Calculated properties

Crystal, Functional, Remark, Result
"a single Nb adatom on bare Si(100), with buckled dimers (p(2×2))", r²SCAN+rVV10, this method missed its lab check on barriers; assumes that the spin changes freely along the path, hopping diffusion barrier in the easiest direction 1.657 eV
single nitrogen atom on the (100) face of platinum, DFT (PBEsol), the same calculation in r2SCAN+rVV10 missed its lab check on barriers, hopping diffusion barrier in the easiest direction 0.308 eV
a single W adatom on Cu(111) with Ir in a quarter of its top layer, r²SCAN+rVV10, "not checked against measurements; a lower route may have been missed; the adatom is metastable, as it's lower once it enters or rearranges the surface; it may sink or react before it hops; the added element's arrangement is assumed", hopping diffusion barrier in the easiest direction 0.468 eV; barrier for exchange with a surface atom 0.808 eV
a single Au adatom on Ta(110) under 1.5% of biaxial compression, DFT (PBEsol), not checked against measurements, hopping diffusion barrier in the easiest direction 0.411 eV
a single Cr adatom on Al(110), RPBE, "the same calculation in r2SCAN+rVV10 missed its lab check on barriers; the adatom is metastable, as it's lower once it enters or rearranges the surface", hopping diffusion barrier in the easiest direction 0.465 eV; hopping diffusion barrier in the second easiest direction 1.160 eV; barrier for exchange with a surface atom 0.268 eV
isolated Cu atom on a graphene sheet under 1.5% in-plane biaxial tensile strain, r²SCAN+rVV10, this method missed its lab check on barriers, hopping diffusion barrier in the easiest direction 0.006 eV
"Ga/Ru(0001) (single adatom, 1 ML H in fcc hollows)", RPBE, the same calculation in r2SCAN+rVV10 missed its lab check on barriers, hopping diffusion barrier in the easiest direction 0.064 eV
"single In adatom on bare CoSi2(111), ending in a Si-Co-Si trilayer", RPBE, the same calculation in r2SCAN+rVV10 missed its lab check on barriers; the saddle is unconfirmed, hopping diffusion barrier in the easiest direction 0.341 eV
"Pt/Rh(111) (single adatom, 3% biaxial compression)", r²SCAN+rVV10, not checked against measurements; the slab's magnetism may be an artefact, hopping diffusion barrier in the easiest direction 0.194 eV
single nickel atom on the (110) face of vanadium, r²SCAN+rVV10, this method missed its lab check on barriers; the slab's magnetism may be an artefact, hopping diffusion barrier in the easiest direction 0.322 eV
single boron atom on the (100) face of molybdenum, DFT (PBEsol), the same calculation in r2SCAN+rVV10 missed its lab check on barriers, hopping diffusion barrier in the easiest direction 1.777 eV
single carbon atom on the (100) face of niobium, RPBE, the same calculation in r2SCAN+rVV10 missed its lab check on barriers, hopping diffusion barrier in the easiest direction 1.827 eV